First-principles data

We ran r²SCAN on orthorhombic Ni₄GeAs [Pnma] and found that its formation energy is -0.23 eV/atom.
When tetragonal Ni₄Zn₃Mg₂₄CaO₃₂ [I4/mmm] is calculated with r²SCAN+U, the formation energy is -2.69 eV/atom.